DFT results

When the isolated neutral F–Co diatomic system (vs. Ecm, classical scattering on the repulsive part of V(r), lowest state found) is calculated with scalar-relativistic PBE0 (remark: not checked against measurements), the σm at 100 eV is 2.21 Å², the σm at 300 eV is 1.26 Å², the σm at 1000 eV is 0.624 Å² and the σm at 3000 eV is 0.283 Å².
We ran scalar-relativistic Hartree-Fock on the isolated neutral Cl–Te diatomic system (vs. Ecm, classical scattering on the repulsive part of V(r), lowest state found) (remark: not checked against measurements) and found that its σm at 100 eV is 4.68 Å², its σm at 300 eV is 2.76 Å², its σm at 1000 eV is 1.39 Å² and its σm at 3000 eV is 0.670 Å².